First-principles data

* amorphous InGaZnO4 (cooled at 3 K/ps), O atom (bonded to 1 Ga and 2 Zn; 3.85 Å from the defect) at interstitial H (charge +1; as a hydroxyl; nearest metals In at 2.3 Å, Zn at 2.4 Å, Zn at 2.4 Å, Ga at 2.7 Å and In at 2.8 Å): r2SCAN meta-GGA (remark: such values missed their lab check; a learned potential made the glass; includes a lasting rearrangement of the glass; the sign means little, as η is near 1) ¹⁷O quadrupolar coupling constant C_Q 4.37 MHz, electric-field-gradient (EFG) asymmetry η 0.98